Simulation summary

When the reaction Ge-Ge + HF → Ge-F + H-Ge of one molecule with one Ge-Ge bond in amorphous GeSe (at one 2.5 Å bond picked as typical, with the attacked Ge bonded to 2 Se and 2 Ge, and the leaving Ge to 2 Se and 2 Ge at angles of 92°, 99° and 144° to the bond, in the product) is calculated with r2SCAN+rVV10 (remark: a learned potential made the glass), the distance between the attacked and leaving Ge atoms is 3.38 Å, the r(Ge_attacked–F_molecule) is 1.81 Å, the distance between the F of the molecule and the transferred H is 2.34 Å and the distance between the leaving Ge and the transferred H is 1.54 Å.